Computed values

At the r²SCAN level, orthorhombic Ca2PdNiZn (Imm2) (-1.5% isotropic strain within the (001) plane) shows a lowest ω_opt(Γ) (< 0 if imaginary) of 106.1 cm⁻¹. At the PBEsol level, orthorhombic BeZn2S2Te (Imm2) shows a lowest ω_opt(Γ) (< 0 if imaginary) of 73.70 cm⁻¹, an average κ_L at 300 K of 18.88 W m-1 K-1 and a mean κ_lat of the monoisotopic crystal at T = 300 K of 20.14 W m-1 K-1. According to rVV10, monoclinic ZrTiS6 (Pm) ([010]–[001] shear strain: +1.8%) has a lowest ω_opt(Γ) (< 0 if imaginary) of 42.55 cm⁻¹. At the MACE-MPA-0 (machine-learned potential) level, tetragonal Ti2FeIr2NiAl2 (P-4m2) shows a lowest ω_opt(Γ) (< 0 if imaginary) of 103.4 cm⁻¹.